First-principles data

Compound & Symmetry & Theory & Result \\
\hline
AcNpO4(OH)2 & P-1 & r2SCAN & average volume of actinium atoms by Bader partitioning 22.7 Å3; average volume of neptunium atoms by Bader partitioning 13.4 Å3; average volume of oxygen atoms by Bader partitioning 16.3 Å3; average volume of hydrogen atoms by Bader partitioning 2.0 Å3 \\
Mg$_2$Co$_5$SiB$_2$ & P4/mbm & r2SCAN & electric field gradient V$_{zz}$ at Mg 0.77 ×10²¹ V/m²; EFG asymmetry (Mg) 0.59; Mg quadrupolar coupling constant C$_Q$ (absolute value) 3.70 MHz; max. NQR freq. (Mg) 1.05 MHz; electric field gradient V$_{zz}$ at Si 3.06 ×10²¹ V/m²; EFG asymmetry (Si) 0.00 \\
RbZn(HSeO$_3$)$_2$Br & P2/c & r2SCAN & pressure derivative of the band gap -13.2 meV/GPa; calculated bandgap volume deformation potential α$_V$ 0.32 eV; calculated direct-gap volume deformation potential a$_V$ 0.16 eV; bulk modulus under hydrostatic loading 23.9 GPa \\
CoNiIr$_2$ & I-4m2 & r2SCAN & calculated energy gap 0.00 eV \\
Mg$_2$ScMoO$_6$ & P1 & r²SCAN+U shifted to the HSE06 gap & calculated onset energy in excess of the band gap E$_g$ 0.09 eV; direct optical absorption onset E$_{onset}$ at 10 μm⁻¹ 3.98 eV; α$_{direct}$ at λ = 589 nm 5.0 per μm; maximum theoretical PV efficiency for a 0.5-micrometer-thick absorber (direct absorption only) 14.5 % \\
RbCeBeSe$_4$ & P2$_1$/m & r²SCAN+rVV10 & μ_0M_s 0.018 T; spin polarisation at the Fermi level 79 % \\
LaInAl & Immm & r2SCAN & ρλ product along the least favorable axis 31.6 ×10⁻¹⁶ Ω m² \\
ZrCoNi$_4$ & F-43m & r2SCAN & reflectivity at 450 nm 51 %; reflectivity at 550 nm 59 %; reflectivity at 633 nm 67 %; reflectivity at 650 nm 68 % \\
Bi2CoGaO6 & Cm & r²SCAN+U & CBM effective mass 1.50 m₀ \\
Sc$_3$RhIn$_3$Ge$_2$ & P-62m & r2SCAN & reflectivity at 450 nm 53 %; reflectivity at 550 nm 49 %; reflectivity at 633 nm 48 %; reflectivity at 650 nm 48 % \\
Pd5InP & P4/mmm & r2SCAN & P 3p orbital occupancy per atom 3.5; normalized first moment of the occupied P 3p projected density of states about E$_F$ -5.35 eV \\
Sr$_3$NbAs$_3$O & Pnma & HSE06 & calculated energy gap 1.75 eV \\